formula & space group & system & functional & remark & result \\
\hline
H-Si(100) surface (2×1, 1 H on each dimer atom) & - & etch step (*Si)2(*SiH)Si• + C2F6(g) → (*Si)2(*SiH)SiF + CF3(CF2)(g) (the dangling bond taking F from C2F6), A$_{cell}$ = 1.18 nm² & HSE06-D3(BJ)//r2SCAN+rVV10 & not checked against measurements & ΔE$_{ads}$ prior to reaction (< 0 when bound) -0.20 eV; net energy change from isolated reactants to isolated products -0.37 eV; relative energy of the adsorbed product state (separated reactants = 0) -0.56 eV; energy required to desorb the volatile reaction product 0.19 eV \\
the transition state of the gas-phase protolysis InCp + HCl → InCl + CpH & - & singlet path & ωB97X-D3(BJ) & - & length of the forming H–C bond 1.63 Å; H–C Mayer bond order (forming bond) 0.24 \\
cubic SiC & F$\bar{4}$3m & Cr on Si's site at the C core of the 90° Shockley partial, Burgers vector 1/6⟨112⟩, line along ⟨110⟩, glide plane (111), core structure: glide set, with the double-period reconstruction, one defect per 12.3 Å of line & HSE06 on r2SCAN geometries & the same calculation in r2SCAN missed its lab check in Si & dislocation binding energy for a Fermi level 0.55 eV above the valence band maximum, positive if attractive 0.69 eV; dislocation binding energy for a Fermi level 2.23 eV above the valence band maximum, positive if attractive 1.17 eV \\
monoclinic ZrO2 & P21/c & Al on Zr's site next to Si on Zr's site, charge 0, spin 1/2, about C1 symmetry & hybrid DFT (HSE06) & a lower, rearranged state exists & spin population summed over all Al atoms 0.00 electrons; spin population summed over all O atoms 1.03 electrons; spin population summed over all Si atoms -0.01 electrons; spin population summed over all Zr atoms -0.02 electrons \\
the reaction CHC* → C2* + H* on Ru/Si-terminated CsCl-type RuSi(110) precovered with 14.4 Si per nm² & - & 0.97 nm² cell & r2SCAN+rVV10//rev-vdW-DF2 & the same calculation in rev-vdW-DF2 missed its lab check on clean surfaces' barriers; the barrier may be too high, as the path starts above the reactants' lowest state; the surface itself rearranges & TS energy shift, covered minus clean surface, gas-referenced 0.22 eV \\
B1 MgO & - & substitutional Zr impurity at the Mg site, charge 0, spin 1, about D4h symmetry, nucleus: O with 6 Mg at 2.09 to 2.11 Å, 4.71 Å from the atom with the most spin, mean of 8 alike & r2SCAN on HSE06 geometries & - & electric quadrupole interaction constant eQV_zz/h of O-17 0.19 MHz; spin-up minus spin-down electron count in the atom's Voronoi cell 0.001 electrons \\
aqueous cleavage of the Ge-Si bond of GeH2-Si on an edge of a ten-atom cage cut from silicon and capped with H, as on a (100) face, with Si elsewhere (a cluster model of SiGe) by water & - & neat H₂O, direct path not via an adduct, 3 added explicit H₂O & r2SCAN-D4/SMD//B3LYP-D4 & this method missed its lab check & ΔG$_{RC}$ relative to isolated reactants (T = 25 °C) 17.4 kJ mol⁻¹; relative Gibbs energy ΔG of the intermediate (bond cleaved, incoming group bound to the central atom, 25 °C, separated reactants as zero) 154.7 kJ mol⁻¹; free energy of the product complex with respect to the isolated reactants at 25 °C 50.2 kJ mol⁻¹ \\
pristine (111) facet of Pt & - & ordered monolayer of the sulfonic acid C4H10O3S (R-SO3H → RSO3* + ½ H2, R = butyl), coverage 4.28 molecules nm⁻², 2 per surface cell & r2SCAN+rVV10 on rev-vdW-DF2 geometries & not checked against measurements & bare-substrate work function 5.84 eV \\